1. fcc silver (111) surface, 9.6 Å film: DFT-LDA specific surface energy 1.4 J/m² [measured: Ag (Fm-3m): mean surface energy = 1.14 J/m² (crystal-vapour)]
2. tantalum pentoxide (010) surface (Pmmn, no. 59), 19.7 Å film: PET-OMAD-S (machine-learned potential) (remark: doubtful) specific surface energy 0.8 J/m²